Computed values

compound; symmetry; theory; result
monoclinic Bi1 Na1 O8 Se2; C2/m; r²SCAN; "per-atom electron population of the occupied Bi(6s) states 1.9; occupied Bi 6s band centre relative to the VBM -7.95 eV; per-atom electron population of the occupied Bi(6p) states 1.2; occupied Bi 6p band centre relative to the VBM -4.40 eV; per-atom electron population of the occupied Se(4p) states 1.4; occupied Se 4p band centre relative to the VBM -5.53 eV"
orthorhombic B1 Nb1 V2; Cmcm; r²SCAN; "niobium 4d density of states at the Fermi energy per eV per niobium atom 0.43; vanadium 3d density of states at the Fermi energy per eV per vanadium atom 1.00; boron 2p density of states at the Fermi energy per eV per boron atom 0.11"
orthorhombic CsOH·2H2O; Pca2_1; r2SCAN shifted to the HSE06 gap; "absorption threshold for vertical transitions at α = 1 μm⁻¹ 6.66 eV; computed absorption threshold measured from the band-gap energy 0.23 eV; absorption threshold for vertical transitions at α = 10 μm⁻¹ 7.75 eV; α_dir(589 nm) 0.00 per μm; maximum theoretical PV efficiency for a 0.5-micrometer-thick absorber (direct absorption only) 0.0 %"
monoclinic Am2 Cl8 Cs1; C2/m; r2SCAN+rVV10; magnetic moment 1.0 μB/atom
monoclinic Cd3 Cl2 O6 Se2; C2/m; HSE06; computed electronic band gap 4.4 eV
orthorhombic Au1 Pt1 Rh1 Zr1; Pmmm; r²SCAN; bulk modulus K 215 GPa
orthorhombic Br3 Cl1 Cs2 Hg1; Immm; r2SCAN+rVV10; "Hg–Cl nearest-neighbor distance 2.72 Å; Hg–Br nearest-neighbor distance 2.75 Å; Cs–Br nearest-neighbor distance 3.58 Å"
orthorhombic B2 Ge1 S4; Cccm; r2SCAN shifted to the HSE06 gap; "absorption threshold for vertical transitions at α = 1 μm⁻¹ 2.93 eV; computed absorption threshold measured from the band-gap energy 0.38 eV; absorption threshold for vertical transitions at α = 10 μm⁻¹ 3.19 eV; α_dir(589 nm) 0.00 per μm; maximum theoretical PV efficiency for a 0.5-micrometer-thick absorber (direct absorption only) 4.9 %"